DFT results

r2SCAN+rVV10 gives Cu$_{2}$Cd$_{3}$Se$_{4}$ (space group P$\bar{4}$2m) a theoretical band gap of 0.72 eV.

r2SCAN+rVV10 gives KFe$_{2}$P$_{2}$ (space group I4/mmm) (non-spin-polarized) a density of 4.03 g/cm³, a cohesive energy of 3.97 eV/atom and a states at Fermi level of 0.691 per eV per atom.